First-principles data

PBEsol predicts that CoRh in R-3m (at 4.5 GPa) has a magnetization M of 1.04 μB/atom.

PBE+U gives Nb2Mn2O7 in Fd-3m a magnetization M of 0.00 μB/atom.

revPBE predicts that NiPtCoRu in Pmmm has a magnetization M of 0.70 μB/atom.

PBE+U gives Mn2ZnK2O6 in C222_1 a magnetization M of 0.55 μB/atom.

AM05 gives RuCu in Pm-3m (on the lattice of TiRu) a magnetization M of 0.00 μB/atom.

PBE predicts that CoAgO2 in P4/mmm (remark: not the ground state) has a magnetization M of 0.78 μB/atom.

PBE predicts that ZnMnTe2 in Cm (+1.5% biaxial strain in the (010) plane) has a magnetization M of 0.00 μB/atom.

PBEsol gives Fe4Se3Te in Pmm2 (-1% biaxial strain in the (001) plane) (remark: doubtful) a magnetization M of 0.81 μB/atom.

r2SCAN gives HfTi2VS8 in Pmmm a magnetization M of 0.09 μB/atom.

PBE gives Co3La2 in Cmce (+1% uniaxial strain along [100]) a magnetization M of 0.38 μB/atom.

PBE+U predicts that MoEuB3 in P2_1/m has a magnetization M of 1.43 μB/atom.

r2SCAN+rVV10 gives TiAgCs2F6 in Fm-3m a magnetization M of 0.10 μB/atom.

r2SCAN predicts that Fe3SeO6 in R3 (on the lattice of Fe3SO6) has a magnetization M of 0.40 μB/atom.

SCAN gives NiFeB2 in I-4m2 (+3.6% biaxial strain in the (100) plane) a magnetization M of 0.44 μB/atom.

LAK gives ErZnPb in F-43m (+3% biaxial strain in the (001) plane) (remark: not the ground state) a magnetization M of 0.90 μB/atom.

r2SCAN predicts that Ni3Pd4 in R-3m (spins alternating (11-20) planes) has a magnetization M of 0.00 μB/atom.

PBE gives Mn6TaPtN2 in P4/mmm (remark: doubtful) a magnetization M of 0.85 μB/atom.

PBE predicts that Co in I4/mmm has a magnetization M of 1.73 μB/atom. Measurements on Co (P63/mmc) find a saturation moment per atom of 1.72 μB (extrapolated to 0 K).

LDA predicts that VPt3S8 in P2/m has a magnetization M of 0.10 μB/atom.

r2SCAN gives α-VNaO3 a magnetization M of 0.00 μB/atom.

PBEsol predicts that InFeGdO4 in I4mm has a magnetization M of 1.43 μB/atom.

LDA predicts that magnesiochromite (Cr2MgO4) (remark: not the ground state) has a magnetization M of 0.86 μB/atom.

PBE predicts that HfMnB in P-62m has a magnetization M of 0.49 μB/atom.

r2SCAN gives KRuHf2O6 in C2/m a magnetization M of 0.10 μB/atom.